Calculated properties

r2SCAN+rVV10 gives the reaction Hf(NO3)4 → HfN4O12* (with its ring open) at a full inhibitor layer of aniline (bound by aniline → C6H6N* + ½ H2; 5.4 per nm²) on Cu(111) (clean surface) (1.48 nm² cell) (remark: a surface atom is drawn up, over an unknown barrier; an unconfirmed saddle; its electronic state is in doubt) a d$_{TS}$(N–O), reacting atoms of 1.52 Å, a d$_{TS}$(N–Cu), reacting atoms of 3.04 Å and a d$_{TS}$(O–Cu), reacting atoms of 2.01 Å.